PET-OMat-S (machine-learned potential) run on Cu6FeGeS8 in F-43m, -0.8% biaxial strain in the (001) plane finished: energy relative to the unstrained cell = 0.548 meV/atom, mean in-plane stress, positive in tension = -0.578 GPa
GFN1-xTB (tight binding) run on Bi4 Ge1 Te7 in P3̄m1, +4.5% shear strain between [1-100] and [0001] finished: energy relative to the unstrained cell = 7.853 meV/atom, shear stress = 2.056 GPa